Simulation summary

Calculations on dissociation of adsorbed SiBr into Br* and Si* on Mo(110) at a Si precoverage of 14.3 nm⁻² (in-plane cell area 1.12 nm²) with optB88-vdW//rev-vdW-DF2 (remark: the same calculation in rev-vdW-DF2 missed its lab check on clean surfaces' barriers; the surface itself rearranges; the layer rearranges into a higher form than its reference, and a lower one may exist; a lower path, on which other bonds change too, may exist) yield a transition-state energy relative to the separately adsorbed products of 0.87 eV.